DFT (PBEsol) gives OsTc2C [No. 187] an elastic shear modulus of 241 GPa and a tensile modulus of 599 GPa. r²SCAN+rVV10 predicts that Ta3S2 [No. 39] has an elastic shear modulus of 79 GPa and a tensile modulus of 199 GPa. r2SCAN meta-GGA predicts that AuPt2Zr2YSb4 [No. 9] has an elastic shear modulus of 47 GPa and a tensile modulus of 124 GPa. r²SCAN+rVV10 predicts that α-bismuth sesquioxide has an elastic shear modulus of 33 GPa and a tensile modulus of 86 GPa. Experimentally, Bi2O3 (β (tetragonal)) has a Young's modulus of 90 GPa (490 nm film on fused quartz, (021) oriented, nanoindentation). r2SCAN meta-GGA predicts that Ga6Mg5O14 [No. 12] has an elastic shear modulus of 94 GPa and a tensile modulus of 238 GPa. r²SCAN+rVV10 gives Mg3IrPt2Bi3 [P3m1] an elastic shear modulus of 33 GPa and a tensile modulus of 90 GPa. r2SCAN meta-GGA gives LiBaO [P4/nmm] an elastic shear modulus of 19 GPa and a tensile modulus of 48 GPa. r²SCAN+rVV10 gives CuSi2P3 [No. 144] an elastic shear modulus of 65 GPa and a tensile modulus of 162 GPa. r²SCAN+rVV10 gives BiYO4 [No. 13] an elastic shear modulus of 37 GPa and a tensile modulus of 103 GPa. r2SCAN meta-GGA predicts that Na5AgP2 [Pmn21] has an elastic shear modulus of 16 GPa and a tensile modulus of 41 GPa. r²SCAN+U predicts that magnesium wolframate (MgWO4) [No. 12] has an elastic shear modulus of 49 GPa and a tensile modulus of 129 GPa. r2SCAN meta-GGA gives ZrHf2LiN4 [No. 123] an elastic shear modulus of 187 GPa and a tensile modulus of 450 GPa.